At the TASK level, wolframite InTaO4 (space group P2/c) shows a calculated excess of the least direct gap over the band gap in TASK of 0.19 eV.
At the r2SCAN level, the (301) surface of CaPd8 (space group I4/mmm) shows a surface energy of 1.31 J/m2.
According to HSE06, Ba4Fe2S4I5 (space group I4/m) has a calculated least direct gap of 2.53 eV.
At the derived from AMSET without the carriers' screening of phonons (r²SCAN's bands fitted to HSE06's, with spin-orbit coupling), and from the phonons' Boltzmann equation (r²SCAN) level, Zn3In2Se6 (space group R3) shows a peak figure of merit with holes at 900 K for the lattice scaled from 300 K of 0.359.